Calculated properties

DFT (r2SCAN) gives Pu2(CN2)N2 (space group P-3m1) an electric field gradient Vzz at C of -3.80 ×10²¹ V/m² and a η of the EFG at C of 0.01.
DFT (r2SCAN) gives CaPdAu2Ga4 (space group R-3m) an electric field gradient Vzz at Au of 25.9 ×10²¹ V/m², a η of the EFG at Au of 0.00, a magnitude of the Au quadrupole coupling constant of 343 MHz and a highest ν_NQR(Au) of 171 MHz.
r2SCAN with HSE06 band edges predicts that Sb_Ge in B2 Ca1 Ge1 O6 (space group R3̄, #148) (in the growth regime where the defect forms most readily) has an E_f(q = +1, EF = E_VBM) of -2.97 eV, an E_f(q = 0, EF = E_VBM) of 1.75 eV and an E_f(q = -1, EF = E_VBM) of 5.86 eV.
DFT (r2SCAN) gives amorphous Sc₀.₇Hf₀.₃ON₀.₄₃ in contact with 4H-SiC (remark: a learned potential made the glass) a ρ (insulator) of 5.594 g cm⁻³ and an optical dielectric constant of the insulator of 5.027.
HSE06 + spin-orbit coupling predicts that electrons in Ba3Sc2O5F2 (space group I4/mmm) has a 900 K Seebeck coefficient when doped to 1e+18 carriers per cubic centimeter of -673 μV/K, a 900 K Seebeck coefficient when doped to 1e+19 carriers per cubic centimeter of -476 μV/K, a 900 K Seebeck coefficient when doped to 1e+20 carriers per cubic centimeter of -288 μV/K and a 900 K Seebeck coefficient when doped to 1e+21 carriers per cubic centimeter of -146 μV/K.
DFT (r2SCAN) predicts that As1 Hg1 Na1 O4 (space group Cmcm, #63) has an electric field gradient Vzz at Hg of -46.2 ×10²¹ V/m² and a η of the EFG at Hg of 0.42.
DFT (r2SCAN) gives ordered Ta₀.₅Nb₀.₅Ni₇ (space group P4/mmm, #123) a mean net atomic charge of Ta from Bader analysis of 1.36 e, a mean net atomic charge of Nb from Bader analysis of 1.29 e and a mean net atomic charge of Ni from Bader analysis of -0.19 e.
r2SCAN + spin-orbit coupling gives Fe3In2S2 (space group R-3m) a Fe orbital moment for magnetization along the c axis of 0.073 Bohr magnetons and a m_orb(Fe) for M ∥ a of 0.060 Bohr magnetons.